Simulation summary

formula & symmetry & theory & bulk resistivity times mean free path along the axis where the product is largest [×10⁻¹⁶ Ω m²] \\
\hline
Sc$_3$HfZr$_2$ & Pmmn, orthorhombic & r²SCAN & 20.5 \\